MACE-MPA-0 (machine-learned potential) predicts that SnSi3O6 [R3] (R3 order with 50% unlike pairs) (remark: doubtful: it includes the strain energy of another functional's geometry) has an energy relative to the R3 order with 46% unlike pairs of -226.8 meV/atom.
MACE-MPA-0 (machine-learned potential) predicts that GeHfMg₂O₆ [R3] (ordered R3 structure with 100% unlike-atom pairs) has an energy relative to the R3 order with 46% unlike pairs of 4.216 meV/atom.